Calculations on double perovskite NbScBa2O6 (space group Fm-3m) with DFT (PBEsol) yield a shear modulus (Hill average) of 98.72 GPa, a Young's modulus (Hill average) of 245.8 GPa, an elastic constant C11 of 299.5 GPa, an elastic constant C12 of 90.99 GPa and an elastic constant C44 of 95.19 GPa.
Calculations on CaMgTe2 (space group P-4m2) with GW (G₀W₀@r2SCAN) yield a calculated band gap of 3.94 eV.
Calculations on CaO (space group P63/mmc) (+1.5% biaxial strain in the (0001) plane) with r2SCAN+D4 yield a static dielectric constant of 13.4. Experiment gives unstrained CaO (Fm-3m) a static permittivity of 11.8 (ceramic, at 1 MHz).
Calculations on monoclinic TaAgO3 (space group C2/m) (under biaxial strain of -1.6% in the (010) plane) with hybrid DFT (HSE06) yield a calculated smallest direct gap of 3.360 eV.
Calculations on orthorhombic SnPbSeS (space group Pmm2) (under biaxial strain of +2% in the (100) plane) with r2SCANh (remark: doubtful) yield a calculated band gap of 0.32 eV.
With GFN1-xTB (tight binding), we obtain for SiGeC3 (space group Cm) a hole mass (harmonic mean over directions) of 0.459 m_e and a highest zone-centre vibration of the computed cell of 876.9 cm⁻¹.
Calculations on TiMg (space group P4/nmm) with r2SCAN+D3(BJ)-ATM yield a volume of 19.1 Å³/atom.
Calculations on Li3Sr3P2Sb (space group P-62m) with DFT (PBEsol) yield an elastic constant C13 of 25.04 GPa, an elastic constant C33 of 102.8 GPa, an elastic constant C44 of 40.88 GPa, a Poisson's ratio (Hill average) of 0.198, a longitudinal speed of sound in a polycrystal of 4.807 km/s and a transverse speed of sound in a polycrystal of 2.949 km/s.
With HSEsol, we obtain for wurtzite BeS (space group P6_3mc) (under 3 GPa) a lowest optical phonon at the zone centre (negative if imaginary) of 161.7 cm⁻¹.
With hybrid DFT (HSE06), we obtain for trigonal Pd2AuSbSn (space group P3m1) a density of states within about 0.2 eV of the Fermi level of 0.319 states/eV per atom.
With DFT (r2SCAN), we obtain for hexagonal GdSH (space group P6_3/mmc) a bulk modulus of 93 GPa.
With DFT (r2SCAN), we obtain for tetragonal ReCrNb10 (space group I4/mmm) a density of states within about 0.4 eV of the Fermi level of 1.067 states/eV per atom.